Computed values

Sb2Se3(101) (Pnma)/CsICl2(11-20) (R-3m) stack
functional: r2SCAN+rVV10 with HSE06 band edges
valence offset (film less substrate): 0.77 eV
conduction offset (film less substrate): -1.09 eV

Ga2AsSb(001)/TiZn3 interface
functional: DFT-r2SCAN
interface energy: 0.68 J/m²

Pt(111) (Fm-3m) deposited on ZrSi2(021) (Cmcm)
functional: r2SCAN+rVV10
work of separation: 4.53 J/m²
shortest distance across: 2.24 Å
contact potential: 0.95 eV

largely disordered PtTi/amorphous HfO2 interface, with 2 O/nm² at the interface
functional: DFT-r2SCAN
remark: a learned potential made the glass
work function of the parted electrode: 4.257 eV
unrelaxed work of separation: 4.711 J/m²